formula, space group, case, method, remark, result
MgSb2O6, P-31m, -, MACE-MPA-0 (machine-learned potential), -, bulk modulus 110 GPa
Ag5K7Sb4O16, P2, -, DFT-PBEsol, -, volume 15.3 Å³ per atom
Fe5CoRh2, I4/mmm, -1.5% biaxial strain in the (001) plane, DFT-HSE06, -, calculated band gap 0.00 eV
SnHfO4, I-4m2, -, DFT-HSE06, -, calculated band gap 4.90 eV
Ni2PdCo3, Amm2, -, EAM (force field), without LO-TO splitting, highest zone-center phonon 292 cm⁻¹
PbHgSe2, P4/mmm, -, DFT (LDA), -, density of states within about 0.2 eV of the Fermi level 0.418 states/eV per atom
Ba2Zn2PAsO, Cm, -, DFT-PBEsol, -, formation energy -1.25 eV per atom
NbBaP2, R-3m, -, PET-OMAD-S (machine-learned potential), -, volume 21.8 Å³ per atom
SnTa2, P6_3/mmc, -, mTASK, -, calculated band gap 0.00 eV
GaCa3, P4/mmm, -, DFT-PBEsol, -, formation energy -0.24 eV per atom
VNaCs2I6, P-3m1, -, LAK, doubtful: it includes the strain energy of another functional's geometry, formation energy -1.44 eV per atom
FeHf3, Cmcm, -, DFT (LDA), -, density of states within about 0.2 eV of the Fermi level 1.114 states/eV per atom
GaRuU, P-62m, +1.5% uniaxial strain along [0001], DFT-PBEsol, -, mean transverse strain -0.707 %
SrSiCl6, Fm-3m, -, PBEsol+D3, doubtful: it includes the strain energy of another functional's geometry, formation energy -1.55 eV per atom
Pt9FeTi2, P4/mmm, -, DFT-r2SCAN, not the ground state, transverse speed of sound in a polycrystal 2.473 km/s; elastic Debye temperature 334.6 K
SnZnPt2Ca, P4/nmm, -, r2SCAN-L, -, density of states within about 0.2 eV of the Fermi level 0.527 states/eV per atom